Task: estimate the OFR2 result for AlGa6Mg (P4/mmm, no. 123) (at 2.5 GPa).
Answer: density of states within about 0.2 eV of the Fermi level 0.363 states/eV per atom

Q: What does LDA give for InNiCoSb (Pmma, no. 51) (-1.5% biaxial strain in the (100) plane)?
A: The density of states within about 0.2 eV of the Fermi level is 0.765 states/eV per atom, the largest spin moment on one atom is 0.000 μB and the spin polarisation near the Fermi level is -34.41 %.

Task: estimate the r2SCAN+rVV10 result for Cu3IrY2 (R-3m, no. 166).
Answer: density of states within about 0.2 eV of the Fermi level 0.571 states/eV per atom

Task: estimate the r2SCAN result for Nb2MoSe4Te2 (P3m1) (-1.5% uniaxial strain along [1-100]).
Answer: density of states within about 0.2 eV of the Fermi level 0.744 states/eV per atom

Task: estimate the r2SCAN result for NiCu2In3 (P3m1).
Answer: density of states within about 0.2 eV of the Fermi level 0.331 states/eV per atom

Q: What does PBEsol give for Ni3Co (P-6m2, no. 187) (+1.5% biaxial strain in the (0001) plane, other dimensions held) (remark: doubtful: the average over energy may be far from the value at the Fermi level itself, and can even change the other way)?
A: The density of states within about 0.2 eV of the Fermi level is 1.451 states/eV per atom.

Q: What does LDA give for Sn3Te4 (R-3m, no. 166)?
A: The density of states within about 0.2 eV of the Fermi level is 0.549 states/eV per atom.

Q: What does MS1 give for Rh3NiAl4 (P4/mmm)?
A: The density of states within about 0.2 eV of the Fermi level is 0.335 states/eV per atom.

Q: What does MS2 give for Co3Ti2Y (P4/mmm, no. 123) (on the lattice of YHf2Co3) (remark: doubtful)?
A: The density of states within about 0.2 eV of the Fermi level is 0.437 states/eV per atom.

Task: estimate the r2SCAN+rVV10 result for Sn2InAu3 (P4mm, no. 99).
Answer: density of states within about 0.2 eV of the Fermi level 0.441 states/eV per atom

Task: estimate the WC+SOC result for InNiPtMg (F-43m, no. 216) (at 4 GPa).
Answer: density of states within about 0.2 eV of the Fermi level 0.500 states/eV per atom and mean Fermi velocity 6.636 10⁵ m/s

Task: estimate the PBEsol result for InAgSeTe (R3m, no. 160) (+1.2% biaxial strain in the (0001) plane).
Answer: density of states within about 0.2 eV of the Fermi level 0.274 states/eV per atom, energy relative to the unstrained cell 2.046 meV/atom and mean in-plane stress, positive in tension 0.992 GPa

Q: What does r2SCAN+rVV10 give for a two-dimensional crystal of MgC12?
A: The density of states within about 0.2 eV of the Fermi level is 0.134 states/eV per atom.

Q: What does r2SCAN give for ZnCa (Pnma, no. 62)?
A: The density of states within about 0.2 eV of the Fermi level is 0.704 states/eV per atom.

Task: estimate the LDA (VWN) result for SnHgSeTe (Amm2, no. 38).
Answer: density of states within about 0.2 eV of the Fermi level 0.385 states/eV per atom

Q: What does PBEsol give for Co2RhSc3Ge3 (Amm2, no. 38)?
A: The density of states within about 0.2 eV of the Fermi level is 0.493 states/eV per atom.

Task: estimate the LDA result for InBaTe2F (P4/mmm, no. 123).
Answer: density of states within about 0.2 eV of the Fermi level 0.299 states/eV per atom

Task: estimate the PBEsol result for Ta2ZrSiC4 (R3m, no. 160).
Answer: density of states within about 0.2 eV of the Fermi level 0.205 states/eV per atom

Q: What does LDA give for Mn8Ge (I4/mmm) (-0.8% biaxial strain in the (001) plane)?
A: The density of states within about 0.2 eV of the Fermi level is 1.233 states/eV per atom.

Q: What does PBEsol give for Al3Ni3Si (R-3m, no. 166)?
A: The density of states within about 0.2 eV of the Fermi level is 0.336 states/eV per atom, the shear modulus (Hill average) is 83.72 GPa, the Young's modulus (Hill average) is 213.8 GPa, the elastic constant C11 is 295.3 GPa, the elastic constant C12 is 112.9 GPa and the elastic constant C13 is 79.80 GPa.

Task: estimate the r2SCAN+D3(BJ) result for AgCuZn4 (C2/m) (-4.5% biaxial strain in the (100) plane).
Answer: density of states within about 0.2 eV of the Fermi level 0.194 states/eV per atom and mean in-plane stress, positive in tension -4.978 GPa

Task: estimate the LDA result for Ni2Au (P-3m1) (on the lattice of Rh2Au).
Answer: density of states within about 0.2 eV of the Fermi level 1.801 states/eV per atom, mean Fermi velocity 1.951 10⁵ m/s, spin polarisation near the Fermi level -76.76 % and largest spin moment on one atom 0.692 μB

Q: What does LDA give for GaZnCuIr (I-4m2, no. 119) (+2.4% biaxial strain in the (001) plane, other dimensions held)?
A: The density of states within about 0.2 eV of the Fermi level is 0.349 states/eV per atom and the mean Fermi velocity is 6.835 10⁵ m/s.

Task: estimate the PBEsol result for InAs (Fm-3m) (on the lattice of InSb).
Answer: density of states within about 0.2 eV of the Fermi level 0.738 states/eV per atom and mean Fermi velocity 7.531 10⁵ m/s

Q: What does PBEsol give for TaW3Ir2 (Cmmm) (on the lattice of TaW3Cu2)?
A: The density of states within about 0.2 eV of the Fermi level is 0.617 states/eV per atom.

Q: What does PBEsol give for NiCo4 (Immm, no. 71)?
A: The density of states within about 0.2 eV of the Fermi level is 1.101 states/eV per atom, the spin polarisation near the Fermi level is -72.64 % and the largest spin moment on one atom is 1.626 μB.

Q: What does rSCAN give for Cr3B4 (Immm)?
A: The density of states within about 0.2 eV of the Fermi level is 0.609 states/eV per atom.

Task: estimate the LDA result for RuTaHf2 (P4/mmm, no. 123).
Answer: density of states within about 0.2 eV of the Fermi level 0.883 states/eV per atom and mean Fermi velocity 4.279 10⁵ m/s

Q: What does r2SCAN give for WNbZr2N4 (C2/m, no. 12)?
A: The density of states within about 0.2 eV of the Fermi level is 0.311 states/eV per atom.

Q: What does WC give for MgZn2 (C2/c) (+1% biaxial strain in the (001) plane)?
A: The density of states within about 0.2 eV of the Fermi level is 0.247 states/eV per atom.

Task: estimate the r2SCAN result for Cu6SiGe (Pmm2) (-2% uniaxial strain along [100]).
Answer: density of states within about 0.2 eV of the Fermi level 0.263 states/eV per atom, energy relative to the unstrained cell 2.666 meV/atom and uniaxial stress, positive in tension -3.466 GPa

Task: estimate the r2SCAN+rVV10 result for GeSnO2Cl2 (P4mm, no. 99).
Answer: density of states within about 0.2 eV of the Fermi level 0.408 states/eV per atom